First-principles data

Within r2SCAN meta-GGA, MgAl₂SiN₄ [Pmn2₁] (temperature: 300) is found to have a κL,c(300 K) from DFT (r2SCAN) + phonon BTE of 107.67 W m-1 K-1.

Cu₂InAlTe₄ [I-42m] (temperature: 300) was studied in r2SCAN+rVV10, where its κL,c(300 K) from DFT (r2SCAN) + phonon BTE equals 7.64 W m-1 K-1.

MgZrO₃ [R-3] (temperature: 300) was studied in r2SCAN meta-GGA, where its κL,c(300 K) from DFT (r2SCAN) + phonon BTE equals 9.26 W m-1 K-1.

Within r2SCAN meta-GGA, RbCuHfSe₃ [Cmcm] (temperature: 300) is found to have a κL,c(300 K) from DFT (r2SCAN) + phonon BTE of 1.88 W m-1 K-1.

Within r2SCAN meta-GGA, CuHg₂AlTe₄ [I-4] (temperature: 300, grain: 20) is found to have a κL,c(300 K) from DFT (r2SCAN) + phonon BTE of 1.24 W m-1 K-1.

orthorhombic perovskite CaTiO₃ (temperature: 300) was studied in r2SCAN meta-GGA, where its κL,c(300 K) from DFT (r2SCAN) + phonon BTE equals 3.20 W m-1 K-1. As measured, it has a thermal conductivity of 4.73 W/(m K) (317.8 K).

ordered Ga₀.₅Al₀.₅N [Pna2₁] (temperature: 300) was studied in r2SCAN meta-GGA, where its κL,c(300 K) from DFT (r2SCAN) + phonon BTE equals 111.89 W m-1 K-1.

Within r2SCAN meta-GGA, Hg₂BeTe₃ [Cc] (temperature: 300) is found to have a κL,c(300 K) from DFT (r2SCAN) + phonon BTE of 0.84 W m-1 K-1.

Sc3InS6 [C2] (temperature: 300) was studied in r2SCAN meta-GGA, where its κL,c(300 K) from DFT (r2SCAN) + phonon BTE equals 2.40 W m-1 K-1.

GaP (temperature: 300, grain: 1) was studied in r2SCAN meta-GGA, where its κL,c(300 K) from DFT (r2SCAN) + phonon BTE equals 101.93 W m-1 K-1. In the lab, GaP (F-43m) shows a thermal conductivity of 110 W/(m K) (298 K, undoped).

CaV₂O₆ [C2/m] (temperature: 300) was studied in r2SCAN meta-GGA, where its κL,c(300 K) from DFT (r2SCAN) + phonon BTE equals 3.27 W m-1 K-1.

Within r2SCAN meta-GGA, GeSeS [I2₁2₁2₁] (temperature: 300) is found to have a κL,c(300 K) from DFT (r2SCAN) + phonon BTE of 5.74 W m-1 K-1 and a lattice thermal conductivity enhancement on isotopic purification at 300 K (r2SCAN) of 3.3 %.